First-principles data

diamond-cubic Ge (Fd-3m), S on Ge's site next to interstitial O, at the measured lattice, charge 0, C1 symmetry, local vibrational mode: the highest of 4, an asymmetric Ge-O-Ge stretch
functional: DFT-r2SCAN
mode kinetic energy fraction on the defect O: 0.91
kinetic energy distribution (KED) fraction for one germanium atom 1.75 Å from the defect's oxygen: 0.06
kinetic energy distribution (KED) fraction for one germanium atom 1.80 Å from the defect's oxygen: 0.03
angle of the mode eigenvector to a ⟨111⟩ axis at the defect's oxygen atom: 7 deg

wurtzite GaN (P63mc), interstitial F, charge -1, C3v symmetry, local vibrational mode: the 3rd highest of 4 found about its light atoms, 2-fold degenerate, in a phonon gap
functional: DFT-r2SCAN
remark: further local modes may be missing
fraction of the mode's kinetic energy on an N atom 2.43 Å from the defect's F (smaller fraction of 2 such atoms): 0.02

α-quartz SiO$_2$, defect pair of a S-on-O substitution and a C-on-Si substitution (S$_\text{O}$–C$_\text{Si}$), charge 0, C1 symmetry, local vibrational mode: the 2nd highest of 3, in a phonon gap
functional: DFT-r2SCAN
remark: may lie within the host's longitudinal optical band
mode kinetic energy fraction on the defect C: 0.33
fractional contribution to the mode's kinetic energy from the larger contributor of 2 oxygen atoms 1.39 Å from the defect's carbon: 0.15
fraction of the mode's kinetic energy on one O atom 1.37 Å from the defect C atom: 0.12
fraction of the mode's kinetic energy on an O atom 1.39 Å from the defect's C (smaller fraction of 2 such atoms): 0.11
fractional contribution of a nearby silicon atom to the kinetic energy of the mode (greater of 2 such contributions): 0.08
fraction of the mode's kinetic energy on a nearby Si atom (smaller contribution of 2 such atoms): 0.08

4H-SiC, defect pair of the C self-interstitial and a Sc-on-Si substitution (C$_\text{i}$–Sc$_\text{Si}$), 4H polytype, charge -2, Cs symmetry, local vibrational mode: the highest of 3, mainly a stretch of C-C
functional: DFT-r2SCAN
fraction of the mode's kinetic energy on one C atom 1.38 Å from the defect C atom: 0.49
mode kinetic energy fraction on the defect C: 0.48
angle between the c axis and the displacement of the defect C atom: 80 deg

monoclinic HfO$_2$ (P2$_1$/c), defect pair of a Si-on-Hf substitution and a Sc-on-Hf substitution (Si$_\text{Hf}$–Sc$_\text{Hf}$), charge -1, C1 symmetry, local vibrational mode: the highest of 2, mainly a stretch of O-Si
functional: DFT-r2SCAN
fraction of the mode's kinetic energy on one O atom 1.63 Å from the defect Si atom: 0.74
mode kinetic energy fraction on the defect Si: 0.18
fraction of the mode's kinetic energy on one O atom 1.70 Å from the defect Si atom: 0.03

zinc-blende GaP, defect pair of interstitial H and a Zn-on-Ga substitution (H$_\text{i}$–Zn$_\text{Ga}$), charge 0, C3v symmetry, local vibrational mode: the 4th highest of 4, mostly of atoms other than the defect's H, in a phonon gap
functional: DFT-r2SCAN
kinetic energy distribution (KED) fraction for one phosphorus atom 1.41 Å from the defect's hydrogen: 0.68
fractional contribution of a nearby gallium atom to the kinetic energy of the mode (greater of 2 such contributions): 0.07
fraction of the mode's kinetic energy on a nearby Ga atom (smaller contribution of 2 such atoms): 0.05
kinetic energy distribution (KED) fraction for one zinc atom 1.87 Å from the defect's hydrogen: 0.03

c-Si, defect pair of substitutional Sb and substitutional N (Sb$_\text{Si}$–N$_\text{Si}$), charge 0, C3v symmetry, local vibrational mode: the only one, 2-fold degenerate
functional: DFT-r2SCAN
mode kinetic energy fraction on the defect N: 0.79
greater of the fractional contributions to the mode kinetic energy from the 2 Si neighbours 1.83 Å away from the N of the defect: 0.07
kinetic energy fraction of the mode localized on the smaller contributor of the 2 Si neighbors at 1.83 Å from the defect N: 0.07
kinetic energy distribution (KED) fraction for one silicon atom 1.84 Å from the defect's nitrogen: 0.07

zircon-type HfSiO$_4$, defect pair of Si on the Hf site and a F-on-O substitution (Si$_\text{Hf}$–F$_\text{O}$), charge -1, C1 symmetry, local vibrational mode: the only one, mainly a stretch of Si-F, in a phonon gap
functional: DFT-r2SCAN
mode kinetic energy fraction on the defect F: 0.54
kinetic energy distribution (KED) fraction for one silicon atom 1.61 Å from the defect's fluorine: 0.35
angle between the c axis and the displacement of the defect F atom: 56 deg

2H-MoS$_2$, defect pair of a Ta-on-Mo substitution and a N-on-S substitution (Ta$_\text{Mo}$–N$_\text{S}$), 2H polytype, at the measured lattice, charge 0, Cs symmetry, local vibrational mode: the 2nd highest of 4
functional: DFT-r2SCAN
mode kinetic energy fraction on the defect N: 0.88
kinetic energy distribution (KED) fraction for one molybdenum atom 1.99 Å from the defect's nitrogen: 0.04
kinetic energy distribution (KED) fraction for one molybdenum atom 2.00 Å from the defect's nitrogen: 0.03
fraction of the mode's kinetic energy on a nearby S atom: 0.03
angle between the c axis and the displacement of the defect N atom: 31 deg

monoclinic ZrO$_2$, defect pair of a Mg-on-Zr substitution and a C-on-O substitution (Mg$_\text{Zr}$–C$_\text{O}$), charge +2, at a 3-fold site of O, C1 symmetry, local vibrational mode: the highest of 3, mainly a stretch of O-C
functional: DFT-r2SCAN
mode kinetic energy fraction on the defect C: 0.59
fraction of the mode's kinetic energy on one O atom 1.30 Å from the defect C atom: 0.34
fraction of the mode's kinetic energy on one O atom 1.34 Å from the defect C atom: 0.06

monoclinic InGaZnO$_4$ (P2/m), defect pair of a missing Ga atom and a Si-on-Ga substitution (v$_\text{Ga}$–Si$_\text{Ga}$), Ga and Zn ordered in rows, charge -2, C1 symmetry, local vibrational mode: the 3rd highest of 4, mostly of atoms other than the defect's Si
functional: DFT-r2SCAN
fraction of the mode's kinetic energy on one O atom 1.67 Å from the defect Si atom: 0.41
fraction of the mode's kinetic energy on one O atom 1.68 Å from the defect Si atom: 0.32
fraction of the mode's kinetic energy on one O atom 1.65 Å from the defect Si atom: 0.10
fraction of the mode's kinetic energy on one O atom 1.61 Å from the defect Si atom: 0.08
mode kinetic energy fraction on the defect Si: 0.07

corundum (Al$_2$O$_3$), defect pair of interstitial H and a Ge-on-Al substitution (H$_\text{i}$–Ge$_\text{Al}$), charge 0, C3 symmetry, local vibrational mode: the 2nd highest of 2, a bend or wag of H across its bond to Ge, 2-fold degenerate
functional: DFT-r2SCAN
mode kinetic energy fraction on the defect H: 0.92

cubic Y$_2$O$_3$, defect pair of a N-on-O substitution and a Ge-on-Y substitution (N$_\text{O}$–Ge$_\text{Y}$), charge +4, C1 symmetry, local vibrational mode: the highest of 4 found about its light atoms
functional: DFT-r2SCAN
mode kinetic energy fraction on the defect N: 0.64
fraction of the mode's kinetic energy on one O atom 1.45 Å from the defect N atom: 0.20
fraction of the mode's kinetic energy on one O atom 1.48 Å from the defect N atom: 0.13
angle of the mode eigenvector to a ⟨110⟩ axis at the defect's nitrogen atom: 9 deg

HfZrO4 (Pc), F on O's site next to interstitial H, polar orthorhombic phase, Hf and Zr in alternate (001) planes, charge 0, at a 3-fold site of O, C1 symmetry, local vibrational mode: the highest of 3
functional: DFT-r2SCAN
mode kinetic energy fraction on the defect H: 0.98

β-Si$_3$N$_4$ (P6$_3$/m), defect pair of a C-on-Si substitution and a C-on-Si substitution (C$_\text{Si}$–C$_\text{Si}$), charge -2, Cs symmetry, local vibrational mode: the 2nd highest of 3 found about its light atoms, in a phonon gap
functional: DFT-r2SCAN
remark: further local modes may be missing
fraction of the mode's kinetic energy on a nearby Si atom (largest contribution among 3 such atoms): 0.04
fraction of the mode's kinetic energy on a nearby Si atom (2nd largest contribution among 3 such atoms): 0.03
fractional contribution of a nearby silicon atom to the kinetic energy of the mode (3rd highest of 3 such contributions): 0.03

C (Fd-3m), As on C's site next to interstitial C, charge 0, Cs symmetry, local vibrational mode: the 2nd highest of 4 found about its light atoms, mostly of atoms other than the defect's C
functional: DFT-r2SCAN
remark: the defect's name may not fit its relaxed structure; the defect has a further local mode, which wasn't calculated
fraction of the mode's kinetic energy on one C atom 1.33 Å from the defect C atom: 0.53
fractional contribution of a nearby carbon atom to the kinetic energy of the mode (greater of 2 such contributions): 0.19
fraction of the mode's kinetic energy on a nearby C atom (smaller contribution of 2 such atoms): 0.19
mode kinetic energy fraction on the defect C: 0.07

bixbyite In2O3 (Ia-3), N on O's site next to Si on In's site, charge 0, C1 symmetry, local vibrational mode: the 7th highest of 7 found about its light atoms, mostly of atoms other than the defect's N and Si, in a phonon gap
functional: DFT-r2SCAN
remark: the structure may be metastable in r2SCAN; may lie within the host's longitudinal optical band
fractional contribution to the mode's kinetic energy from the larger contributor of 2 oxygen atoms 1.72 Å from the defect's silicon: 0.20
fraction of the mode's kinetic energy on an O atom 1.72 Å from the defect's Si (smaller fraction of 2 such atoms): 0.11
fraction of the mode's kinetic energy on one O atom 1.71 Å from the defect Si atom: 0.11
mode kinetic energy fraction on the defect Si: 0.04
fraction of the mode's kinetic energy on one In atom 2.21 Å from the defect N atom: 0.04
fraction of the mode's kinetic energy on a nearby O atom: 0.03

B4 ZnO, Si-on-Zn substitution (Si$_\text{Zn}$), charge +2, C3v symmetry, local vibrational mode: the highest of 3, 2-fold degenerate
functional: DFT-r2SCAN
mode kinetic energy fraction on the defect Si: 0.45
fraction of the mode's kinetic energy on an O atom 1.66 Å from the defect's Si (largest fraction among 3 such atoms): 0.17
kinetic energy distribution (KED) fraction for the 2nd most contributing of 3 O atoms located 1.66 Å from the defect Si: 0.17
mode kinetic energy fraction on O at 1.66 Å from the defect Si atom (3rd highest value among 3 such neighbors): 0.17

hexagonal La$_2$O$_3$, defect pair of interstitial H and interstitial H (H$_\text{i}$–H$_\text{i}$), charge +2, at a 4-fold site of O, C1 but nearly Cs symmetry, local vibrational mode: the 5th highest of 6, shared by the defect's H and H
functional: DFT-r2SCAN
fraction of the mode's kinetic energy on one of the two H atoms of the defect: 0.80
fraction of the mode's kinetic energy on the other of the two defect H atoms: 0.17
angle between the c axis and the displacement of one of the two H atoms in the defect: 28 deg

monoclinic Ga$_2$O$_3$, defect pair of a C-on-O substitution and a C-on-O substitution (C$_\text{O}$–C$_\text{O}$), charge -2, at a 3-fold site of O, Ci but nearly C2h symmetry, local vibrational mode: the 2nd highest of 3, shared by the defect's C and C
functional: DFT-r2SCAN
remark: may lie within the host's longitudinal optical band
fraction of the mode's kinetic energy on one of the two C atoms of the defect: 0.46
fraction of the mode's kinetic energy on the other of the two defect C atoms: 0.46

zinc-blende InP (F-43m), C on P's site next to interstitial H, charge 0, C3v symmetry, local vibrational mode: the 4th highest of 4
functional: DFT-r2SCAN
mode kinetic energy fraction on the defect C: 0.81
mode kinetic energy fraction on the defect H: 0.06
angle of the mode eigenvector to a ⟨111⟩ axis at the defect's carbon atom: 0 deg

zinc-blende ZnSe (F-43m), N on Se's site next to interstitial H, charge 0, C3v symmetry, local vibrational mode: the 3rd highest of 4, 2-fold degenerate
functional: DFT-r2SCAN
mode kinetic energy fraction on the defect N: 0.81
mode kinetic energy fraction on the defect H: 0.09
kinetic energy fraction of the mode localised on the largest contributor of the 3 Zn neighbours at 1.99 Å from the defect N: 0.03
fraction of the mode's kinetic energy on a Zn atom 1.99 Å from the defect's N atom (2nd largest fraction among 3 such atoms): 0.03
3rd highest kinetic energy distribution (KED) fraction among the 3 zinc atoms 1.99 Å from the defect's nitrogen: 0.03